Calculated properties

According to HSE06, as a correction to r2SCAN+rVV10, a (010)-oriented surface of wurtzite-derived Zn$_3$WN$_4$ (atoms: as cut) has a HSE06 ionisation potential (IP) of 5.47 eV and a depth of the HSE06 conduction band minimum below the vacuum level of 1.60 eV.